compound & symmetry & case & theory & remark & result \\
\hline
AlTaSe2S2 & P-1 & - & HSE06+D3(BJ) & doubtful: it includes the strain energy of another functional's geometry & enthalpy of formation -0.96 eV/atom \\
intermetallic Co₂Ag₂Cu & - & (001) film, about 11 Å thick (on the ordered crystal's own axes) & DFT (PBEsol) & - & density of states within about 0.2 eV of the Fermi energy 1.138 states/eV per atom; electron spin polarization in an energy window around EF -72.16 %; largest local magnetic moment (spin contribution) 1.782 μ_B \\
BaFe2Al9 & P6/mmm & neutral Al vacancy (10-fold site), 24-atom cell, from the pure elements & DFT (r2SCAN) & - & ΔEf 2.12 eV \\
orthorhombic NiSi (nickel silicide) & #59 & (110)-oriented surface, 8.8 Å film & DFT (r2SCAN) & - & density of states within about 0.2 eV of the Fermi energy 0.236 states/eV per atom \\
monoclinic Sn₃Ge₄S₃Te₄ & #8 & V_S⁰ center (site 1 of 3), 42-atom cell, from the pure elements & PET-OMat-S (machine-learned potential) & - & ΔEf 1.82 eV \\
cubic Fe₁₃Ge₃ (iron germanide) & #221 & Ag_Fe center (site 2 of 4), 1 in 26 & DFT (PBEsol) & - & ΔE_sub 1.57 eV \\
monoclinic Pb₆S₅ (lead sulfide) & #12 & - & vdW-DF-cx & - & computed highest occupied to lowest unoccupied eigenvalue gap 0.000 eV \\
monoclinic CsRbK₄Br₆ (cesium rubidium potassium bromide) & #12 & - & PET-MAD-S 1.6 (machine-learned potential) & - & bulk modulus K 13 GPa \\
monoclinic intermetallic Mn₂Pd₆Ag(100) surface & #12 & 4.1 Å film & DFT (r2SCAN) & not the ground state & mean NN distance 2.601 Å; distance between the top and bottom atomic planes of the slab 2.649 Å; closest atom–atom distance 2.540 Å \\
rhombohedral Ba₃La₄O₉ (barium lanthanum oxide) & #146 & - & hybrid DFT (HSE06) & - & computed band-gap energy 4.43 eV \\
monoclinic Ti₃Nb₃Ge₄ (titanium niobium germanide) & #5 & Ga_Ge center (site 2 of 3), 1 in 12 & PET-OMAD-S (machine-learned potential) & - & ΔE_sub 0.41 eV \\
SrCa5Se6 & C2/m & (010) surface, 6.3 Å film & hybrid DFT (HSE06) & - & conduction band minimum below the vacuum level 2.64 eV \\
intermetallic Rh₂Pd₃ & - & (0001) film, about 11 Å thick ({111} on the underlying cubic axes), with Co for the outermost Rh & HISS & - & electron work function 4.49 eV \\
tetragonal intermetallic CaZr₂Pd₉ & #123 & V_Pd⁰ center (site 3 of 4), 24-atom cell, from the pure elements & DFT (r2SCAN) & - & ΔEf 2.10 eV \\
trigonal BaGeOsO₆(11-20) surface & #149 & 5.2 Å film & hybrid DFT (HSE06) & - & mean NN distance 1.875 Å; distance between the top and bottom atomic planes of the slab 6.311 Å; closest atom–atom distance 1.652 Å \\
tetragonal ordered Mg₀.₅Zn₀.₅Rh & #123 & Rh_Mg⁰ center, 32-atom cell, from the pure elements & DFT (PBEsol) & - & ΔEf 1.41 eV \\